Calculated properties

F_i in a-In-Ga-Zn-O (In:Ga:Zn = 1:3:6) (fluoride site at q = -1, F–Zn bond lengths 2.06, 2.09 and 2.23 Å, E<sub>F</sub> at the CBM, referenced to ½F<sub>2</sub>) was studied in DFT-HSE06 (remark: a learned potential made the glass; not checked against measurements; one site in one model), where its E<sub>f</sub> (q = -1) equals -3.62 eV.
the reaction Si(CH3)(OC(CH3)(CHC(CH3)(O)))* → acac* + SiCH3* on Ir(111) (acac: acetylacetonate) was studied in RPBE//rev-vdW-DF2 (remark: not checked against measurements), where its reaction energy relative to isolated adsorbed species, without coadsorbate interactions equals 0.05 eV.